{"compound": "w-AlN", "system": "zirconium replacing aluminum paired with zinc replacing aluminum, charge +1, spin 1/2, about Cs symmetry, nucleus: N with 3 Al at 1.90 Å and 1 Zn at 2.18 Å, with the most spin", "method": "DFT-HSE06", "a_iso(¹⁴N) [MHz]": 16.7, "axial part b of the ¹⁴N hyperfine interaction (A∥ = a_iso + 2b) [MHz]": 29.2, "¹⁴N quadrupole coupling constant e²qQ/h [MHz]": 5.44, "η_EFG": 0.00, "spin density integrated over the atom's Voronoi cell [electrons]": 0.609, "spin-up minus spin-down s occupation in the atom's PAW sphere [electrons]": 0.014}